DFT results

HISS gives Ga replacing Si near the interface of Si3N4 on the polar Al0.25Ga0.75N surfaces (2.8 Å into the amorphous Si3N4 from interface 2, the N face, (000-1), of Al0.25Ga0.75N against Si3N4, at a site bonded to 4 N) (remark: one site in one model; a metastable level in HSE06; not converged with the cell's size; the same calculation in HSE06 missed its lab check) a thermodynamic charge-state transition energy (0/-1) from the valence band top of Al0.25Ga0.75N of 1.77 eV.
r2SCAN gives interstitial O near SiO2 on polar Al0.25Ga0.75N faces (0.5 Å into the amorphous SiO2 from interface 2, the N face, (000-1), of Al0.25Ga0.75N against SiO2, bonded to 1 Ga + 1 Si at charge +2, bonded to 1 Ga + 1 Si at charge -2) (remark: one site in one model; the defect moves or rebonds away from this site; the same calculation in HSE06 missed its lab check) a thermodynamic charge-state transition energy (+1/0) from the valence band top of Al0.25Ga0.75N of 0.43 eV.
TASK predicts that an N vacancy with added H near the interface of Al2O3 on Al0.25Ga0.75N(0001) (1.5 Å into the Al0.25Ga0.75N from interface 1, the Ga face, (0001), of Al0.25Ga0.75N against Al2O3) (remark: one site in one model; includes a wider rearrangement of the stack; its depth differs with its charge; the same calculation in HSE06 missed its lab check) has a thermodynamic charge-state transition energy (0/-2) from the valence band top of Al0.25Ga0.75N of 3.40 eV.